When HfTe2 (space group P-3m1) (at 8 GPa) is calculated with DFT-LDA, the density of states within about 0.2 eV of the Fermi energy is 0.334 states/eV per atom and the Fermi-surface average of v_F is 6.690 10⁵ m/s.
We ran DFT (PBE) on Y2FeAlO6 (space group P4/mmm, #123) (at 12 GPa) and found that its density of states within about 0.2 eV of the Fermi energy is 0.273 states/eV per atom, its spin polarization near E_F is -59.17 % and its highest spin magnetic moment among all atomic sites is 1.371 μB.
We ran DFT (PBEsol) on HfTi2MoN4 (space group P3m1, #156) and found that its density of states within about 0.2 eV of the Fermi energy is 0.566 states/eV per atom.
We ran r2SCAN meta-GGA on V4C3N (space group Pm-3m) and found that its density of states within about 0.2 eV of the Fermi energy is 0.574 states/eV per atom.
When BaNi2GeAs (space group C2/m) (+1% uniaxial strain along [010]) is calculated with DFT (PBEsol), the density of states within about 0.2 eV of the Fermi energy is 0.649 states/eV per atom, the strain energy per atom is 0.662 meV atom⁻¹ and the uniaxial tensile stress (negative in compression) is 1.151 GPa.
When Rb2AuGaBr6 (space group Fm-3m) is calculated with DFT (PBEsol), the density of states within about 0.2 eV of the Fermi energy is 0.174 states/eV per atom.
When HfCoPt2Si4 (space group Pm) is calculated with r2SCAN meta-GGA, the density of states within about 0.2 eV of the Fermi energy is 0.400 states/eV per atom.
When CoPd2Au2Cu (space group Pm, #6) (+2% biaxial strain in the (001) plane, other dimensions held) is calculated with DFT (PBEsol), the density of states within about 0.2 eV of the Fermi energy is 1.023 states/eV per atom, the spin polarization near E_F is -65.42 % and the highest spin magnetic moment among all atomic sites is 2.037 μB.
We ran DFT (PBEsol) on IrTiSi4 (space group R-3m, #166) (at 2 GPa) and found that its density of states within about 0.2 eV of the Fermi energy is 0.362 states/eV per atom.
We ran optB88-vdW on Sr2HfRuO6 (space group P4/mmm, #123) (+3% biaxial strain in the (110) plane) and found that its density of states within about 0.2 eV of the Fermi energy is 0.252 states/eV per atom, its spin polarization near E_F is -70.90 % and its highest spin magnetic moment among all atomic sites is 1.337 μB.
We ran DFT-LDA on Nb2CPb (space group P63/mmc) and found that its density of states within about 0.2 eV of the Fermi energy is 0.456 states/eV per atom.
We ran DFT (PBEsol) on an atomically thin sheet of HfTaSe2Te2 (+2% uniaxial strain along a shortest lattice vector) and found that its density of states within about 0.2 eV of the Fermi energy is 0.466 states/eV per atom, its strain energy per atom is 3.119 meV atom⁻¹ and its σ_2D (uniaxial, tensile positive) is 1.288 N/m.